According to r2SCAN+D4, the (100) surface plane of orthorhombic silver indium sulfide [Pmn21] (thickness t = 4.1 Å) has an ionization potential of 5.69 eV.

According to r²SCAN, orthorhombic Al3Co3NbTa2Li3 [Imm2] has an isotropic shear modulus μ (Hill approximation) of 109.2 GPa, a polycrystalline Young's modulus (Hill) of 267.4 GPa, an alloy formation enthalpy from the F-43m parent compounds LiTaCoAl and LiNbCoAl of -0.278 meV/atom, a polycrystalline Poisson's ratio ν (Hill average) of 0.224, a longitudinal acoustic velocity (polycrystalline average) of 6.244 km s⁻¹ and a polycrystalline transverse sound velocity of 3.723 km s⁻¹.

According to r2SCAN+rVV10, Pb substituting for Sn in Zr5Sn3P [P63/mcm] (1 in 12) has a substitutional energy of 0.65 eV.

At the r2SCAN+SOC level, the (110) surface plane of tetragonal Au8Ir [I4/mmm] (thickness t = 6.1 Å) shows a computed bandgap energy of 0.00 eV.

According to GGA-PBEsol, a neutral oxygen vacancy defect in cubic ZrY3O [Pm-3m] (supercell size: 40 atoms) has a N(E) within ~0.4 eV of E_F of 1.120 states/eV per atom.

According to r²SCAN, the (11-20) surface plane of 3R-calcium digermanide [R-3m] (thickness t = 5.9 Å) has a work function φ of 3.64 eV.

At the LDA+U level, monoclinic CuPbF4 [C2/m] shows a net magnetization of 0.17 μB/atom.

At the PBEsol+DMFT level, hexagonal diiron silicide [P-62m] shows a largest persistent d-electron local moment in the paramagnet of 1.704 μB and a maximum short-time (τ = 0) d-shell moment of 2.231 μB.

According to HISS, the (110) surface plane of monoclinic lanthanum(III) selenide [P21/m] (thickness t = 11.3 Å) has a conduction band minimum below the vacuum level of 4.06 eV.

At the r²SCAN level, tetragonal Al3Ni2 [I4/mmm] shows a mean atomic volume of 12.5 Å3/atom.

According to HSE, substitutional gallium on the tin site (site 1 of 2) in tetragonal Sn3CuPd12 [P4/mmm] (on 1 of 6 sublattice sites) has a N(E) within ~0.4 eV of E_F of 0.489 states/eV per atom.

At the AM05 level, tetragonal FeInCu2Se4 [I-42m] shows a N(E) within ~0.4 eV of E_F of 0.529 states/eV per atom, an electron spin polarization in an energy window around E_F of -18.78 % and a largest on-site spin moment of 3.242 μB.